Calculated properties

When cyclo[CCHCHCHCH] adsorbed on Si-terminated NiSi2(111) precovered with 5.2 CH3 per nm² (A = 1.15 nm²) is calculated with rev-vdW-DF2 (remark: this method missed its lab check on clean surfaces), the E_f (vs. CH4(g), H2(g)) is 6.08 eV and the E_ads − E_ads(clean surface), positive if weaker is 0.53 eV.

We ran r2SCAN with semicore states on an O atom (bonded to 1 In, 1 Ga and 2 Zn at 1.83 to 2.15 Å) in amorphous In-Ga-Zn oxide (In:Ga:Zn = 1:3:2) (defect-free, quenched sample 6) (remark: such values missed their lab check; a learned potential made the glass) and found that its ¹⁷O QCC (C_Q) is -2.59 MHz.